Q: What does r²SCAN give for Ge substituting for Sn in MnSnO3 in R3c (1 in 8)?
A: The net μ_spin per cell is 0.009 Bohr magnetons and the largest on-site spin moment is 4.078 Bohr magnetons.

Q: What does HSE06 give for 4H-ZnS in #186?
A: The theoretical widest DOS gap near the Fermi level EF is 3.530 eV and the theoretical energy of the lowest unoccupied state relative to the highest occupied state is 3.530 eV.
In the lab, it shows a band gap of 3.85 eV (4H).

Task: estimate the GGA-PBE result for a (001)-oriented surface of rock-salt HfC (d_slab = 13.9 Å).
Answer: mean nearest-neighbor separation 2.279 angstrom, film thickness t from the outermost nuclear positions 11.65 angstrom and shortest interatomic distance 2.222 angstrom

Q: What does LDA give for a (100)-oriented surface of Si3GeSn2 in #119 (H-capped slab of thickness 4.1 Å)?
A: The theoretical direct gap Eg,dir is 1.382 eV.

Task: estimate the GGA-PBE result for Zn_Ag in chalcopyrite AgGaSe2 (1 out of 8).
Answer: ΔE_sub 0.1 eV

Q: What does LDA give for a (111)-oriented surface of bcc In (d_slab = 5.5 Å) (remark: doubtful)?
A: The Fermi-level density of states is 0.559 states/eV per atom.

Q: What does PBEsol+D3(BJ) give for Te substituting for Sb in GaAlSbAs in R3m (1 in 7) (remark: doubtful: it includes the strain energy of another functional's geometry)?
A: The ΔE_sub is 0.3 eV.

Q: What does GGA-PBE give for a (010)-oriented surface of MoP2 in #36 (d_slab = 22.3 Å)?
A: The E_vac − EF is 4.9 eV.

Q: What does GGA-PBEsol give for Cd_Al (next to 1 Ag and 4 Al) in La2AuAgAl6 in #35 (1 out of 18)?
A: The electronic density of states near the Fermi level (within about 0.4 eV) is 0.324 states/eV per atom.

Task: estimate the r²SCAN result for PtPdSe4 in #14.
Answer: theoretical E_gap 0.3 eV

Task: estimate the GGA-PBE result for the (010) surface of Ru3Rh in Pmmn (4.3 Å film).
Answer: electronic density of states near the Fermi level (within about 0.2 eV) 1.742 states/eV per atom

Q: What does GGA-PBEsol give for a (10-10)-oriented surface of Cd3SSe2 in #164 (d_slab = 13.6 Å)?
A: The mean nearest-neighbor separation is 2.571 angstrom, the film thickness t from the outermost nuclear positions is 13.08 angstrom and the shortest interatomic distance is 2.458 angstrom.